First-principles data

Ni$_2$AgCu$_2$Al$_5$ in #12, (010) biaxial strain, ε = -2.4% by SevenNet-0 (machine-learned potential) → atomic volume 14.0 Å³/atom
Ir$_2$NiCu$_2$Al$_5$ in #8, at the lattice parameters of Co$_2$NiCu$_2$Al$_5$ by HSEsol → computed energy gap 0.00 eV
ZnBr$_3$ in #5 by DFT-PBEsol → ⟨d⟩ from the Zn site to its 4 NNs 2.411 Å
MgSmPd$_4$In$_2$ in #166 by DFT-PBEsol → atomic volume 18.3 Å³/atom
ZnRhTe in #216, at the lattice parameters of MnRhTe by PBEsol+DMFT → largest screened d-shell local moment in the paramagnetic phase 0.059 μB, maximum short-time (τ = 0) d-shell moment 1.054 μB, mass enhancement m*/m 1.070
PuIn$_2$ in #65 by DFT (r2SCAN) (remark: not the ground state; doubtful: it relaxed to a cell whose proportions differ from the given one's by over 8%) → formation energy per atom -0.42 eV/atom
LaY$_2$O$_4$ in #63 by DFT (r2SCAN) → bulk modulus 150 GPa
cubic PbTiO$_3$ in #221 by GW (G₀W₀@PBE) → computed minimum direct energy gap 3.074 eV
Ba2Al3FeO8 in P3 by HISS → computed energy gap 5.79 eV
FeSbSe in #14, biaxially strained by +2.4% in the (001) plane, cell otherwise fixed by DFT-PBEsol (remark: doubtful) → hole effective mass (harmonic mean over directions) 0.894 mₑ
C28H16N2 in C2/c, at 3 GPa by HSE06+D3 → computed minimum direct energy gap 2.131 eV
SrMgSi in #62 by DFT (LDA) (remark: doubtful: it includes the strain energy of another functional's geometry) → formation energy per atom -0.45 eV/atom
C$_{20}$H$_8$S$_2$ in #14 by RS-DDH → computed minimum direct energy gap 3.390 eV
BaRhO$_6$Br in #149 by DFT (LDA) → hole effective mass (harmonic mean over directions) 1.814 mₑ
Au$_2$InGa$_4$ in #12 by optB88-vdW → computed energy gap 0.00 eV
TiTaCu$_5$Pt in #25, (001) biaxial strain, ε = -1.2% by PET-MAD-S 1.6 (machine-learned potential) → atomic volume 13.4 Å³/atom